Simulation summary

We ran hybrid DFT (HSE06) on AlGaN2 (P3m1) and found that its minimum direct CB1–CB2 splitting near the CBM (HSE06, up to 5 eV) is 2.70 eV. When SiTe (R3m) is calculated with hybrid DFT (HSE06), the minimum direct CB1–CB2 splitting near the CBM (HSE06, up to 5 eV) is 0.05 eV.